DFT results

Task: estimate the the RPA on a reaction (on r²SCAN's orbitals) result for YCu4Al8 [I4/mmm] (reaction: uptake_F2).
Answer: RPA energy released on F₂ uptake 10.46 eV per molecule